Computed values

[r²SCAN] HfTiPt3Ni3 in Fmmm: mixing enthalpy with respect to Pmmm Ti2Pt3Ni3 and Pmmm Hf2Pt3Ni3 = 9.465 meV per atom